## tetragonal SnIr$_2$LaSb in P4/nmm
HSE06 results
calculated energy gap: 0.00 eV

## rhombohedral RuZn$_3$K$_2$F$_{12}$ in R-3m
r2SCAN results
calculated energy gap: 0.77 eV